Calculated properties

Task: estimate the r2SCAN+rVV10 result for HgS in No. 62 (temperature: 300).
Answer: highest principal lattice thermal conductivity (LTC) at room temperature from an r2SCAN phonon BTE calculation 2.52 W/(m K), κ$_L$ (avg., isotopically pure, 300 K, r2SCAN-BTE) 1.40 W/(m K), relative weight of four-phonon processes in the scattering of heat-conducting phonons at room temperature (r2SCAN Boltzmann transport) 30.8 %, phonon mean free path at which the normalized cumulative κ$_L$ reaches 0.5 (BTE with r2SCAN, T = 300 K) 5.4 nm, κ$_L$ along a at room temperature (BTE, r2SCAN) 2.52 W/(m K) and b-axis κ$_l$ at room temperature obtained by solving the BTE with the r²SCAN functional 0.73 W/(m K)

Q: What does r2SCAN+U give for MnPdO$_4$ in No. 43?
A: The magnetic moment is 0.00 Bohr magnetons per atom.

Task: estimate the r²SCAN result for Cu4MgNb2Te8 in I-4m2.
Answer: magnetic moment 0.00 Bohr magnetons per atom

Q: What does r2SCAN+rVV10 give for CaPt3S4 in Pm-3n?
A: The bulk modulus K is 136 GPa.

Q: What does rev-vdW-DF2 give for PoCO$_3$ in No. 160?
A: The ΔE$_f$ is -1.04 eV per atom.

Task: estimate the r2SCAN+DMFT at 600 K with a fixed double counting result for Ti$_6$Fe$_{15}$Si$_7$ in No. 148 (double counting: fixed, bands: r2scan, kelvin: 600).
Answer: change in resistivity ρ on lowering the assumed scattering rate from Γ to Γ/10 61 %

Q: What does Boltzmann equation in PET-MAD, on a structure that the potential relaxed and DFT didn't give for LiAsTeO$_6$ in No. 102 (temperature: 300)?
A: The wave-like tunneling fraction of κ$_L$ at room temperature from the Boltzmann transport equation with a machine learning potential is 1.84 %, the τ$_{4ph}$⁻¹/τ$_{tot}$⁻¹ for heat-carrying phonons at room temperature (machine-learned potential, Boltzmann equation) is 3.9 %, the mean free path above which phonons carry half of the heat at room temperature (Boltzmann transport, machine-learned potential) is 75.2 nm, the lattice thermal conductivity κ$_a$ at room temperature (Boltzmann transport, ML potential) is 17.44 W/(m K), the lattice thermal conductivity κ$_b$ at room temperature from BTE calculations with an ML potential is 17.44 W/(m K) and the MLIP-based BTE lattice thermal conductivity along c at room temperature is 20.21 W/(m K).

Q: What does phonons at Γ and the response to a field (r2SCAN+rVV10) give for Mg3CdSb8 in C222 (temperature: 900, bands: hse06, carriers: electrons, doping: 19)?
A: The AMSET input static dielectric constant ε$_0$ is 18.7 and the effective polar phonon energy is 16 meV.

Task: estimate the r²SCAN result for Ag$_3$CrO$_4$ in No. 5 (remark: the magnetic order is undecided).
Answer: magnetic moment 0.12 Bohr magnetons per atom

Task: estimate the HSE result for WS$_4$ in No. 72.
Answer: computed bandgap 0.00 eV

Q: What does r²SCAN give for CoGa$_2$ in No. 123?
A: The magnetic moment is 0.02 Bohr magnetons per atom.

Task: estimate the r²SCAN result for PF$_3$ in No. 198.
Answer: magnetic moment 0.00 Bohr magnetons per atom

Task: estimate the r²SCAN result for AgCuIn2S4 in P21.
Answer: atomic volume 22.8 Å^3/atom

Task: estimate the r²SCAN result for Pd$_5$Ag$_3$Au$_4$ in No. 25.
Answer: ΔE$_f$ -0.12 eV per atom

Task: estimate the r²SCAN result for Hf$_3$Mo in No. 166.
Answer: ΔE$_f$ 0.19 eV per atom

Q: What does r²SCAN give for an orthorhombic perovskite AgNbO$_3$(100) slab in No. 57?
A: The γ$_{surf}$ is 0.80 J/m^2.

Q: What does r²SCAN give for Mg$_2$AlTaN$_4$ in No. 31?
A: The bulk modulus K is 151 GPa.

Task: estimate the perturbation theory (r2SCAN) result for Cu$_3$TaTe$_4$ in No. 215 (temperature: 900, bands: hse06, carriers: electrons, doping: 19).
Answer: electronic dielectric constant supplied to AMSET 8.4

Q: What does r²SCAN give for Mn$_2$CuBi$_2$ in No. 187?
A: The magnetic moment is 1.61 Bohr magnetons per atom.

Task: estimate the Meep, on r2SCAN with the gap of HSE06 result for Cs$_2$Zn$_3$Te$_4$ in No. 72.
Answer: WGP ER (λ = 248 nm) 44.2 dB and WGP transmission T (λ = 248 nm) 42 %

Q: What does r2SCAN+U give for NdCuO3 in R-3c?
A: The density is 7.58 g cm⁻³ and the energy above the lowest-energy combination of other phases is 38 meV/atom.

Task: estimate the the Boltzmann equation for a metal (r2SCAN, scaled by Ziman's formula, with PBEsol's spin-orbit correction) result for C40 TaGe$_2$.
Answer: electrical resistivity due to phonon scattering at 77 K in the Ziman approximation, using r2SCAN with any correction for spin-orbit interaction 6.86 μΩ-cm

Q: What does r2SCAN+rVV10 with independent particles and HSE06's gap give for TlInO$_2$ in No. 166?
A: The polarization anisotropy of the absorption onset is 0.50 eV, the independent-particle electronic dielectric constant is 6.89, the maximum theoretical power conversion efficiency (PCE) of a solar absorber layer 500 nm thick is 11.0 % and the α(589 nm) is 0.87 per μm.

Task: estimate the r²SCAN result for Ag4PbP12 in P21/c.
Answer: bulk modulus K 64 GPa